{"formula": "wurtzite AlN", "sg": "P63mc", "case": "B on Al's site next to Sc on Al's site, charge -1, spin 1/2, about C1 symmetry, nucleus: B with 4 N at 1.55 to 1.72 Å, part of the defect, 3.14 Å from the atom with the most spin", "xc": "HSE06", "remark": "in a test radical the isotropic part was over 25% off the all-electron value", "a_iso(¹¹B) [MHz]": 60.6, "¹¹B anisotropic hyperfine constant b (A∥ = a + 2b) [MHz]": 2.50}
{"formula": "cubic boron nitride", "sg": "F-43m", "case": "B-on-N antisite defect, charge 0, spin 1, about Cs symmetry, nucleus: B with 3 N at 1.53 to 1.55 Å and 1 B at 1.73 Å, 1.73 Å from the atom with the most spin, mean of 2 alike", "xc": "PBEsol on HSE06 geometries", "remark": "the ground state is unsure", "a_iso(¹¹B) [MHz]": 39.8, "¹¹B anisotropic hyperfine constant b (A∥ = a + 2b) [MHz]": 12.2, "e²qQ/h for ¹¹B [MHz]": 0.17, "local spin population from Voronoi analysis [electrons]": 0.241}
{"formula": "diamond (carbon)", "case": "B on a lattice site complexed with B on a lattice site, charge -1, spin 1/2, about D3d symmetry, nucleus: B with 3 C at 1.56 Å and 1 B at 1.77 Å, part of the defect and with the most spin, mean of 2 alike", "xc": "DD-PBE0 on HSE06 geometries", "a_iso(¹¹B) [MHz]": 28.5, "¹¹B anisotropic hyperfine constant b (A∥ = a + 2b) [MHz]": 29.2, "e²qQ/h for ¹¹B [MHz]": 1.97, "local spin population from Voronoi analysis [electrons]": 0.302}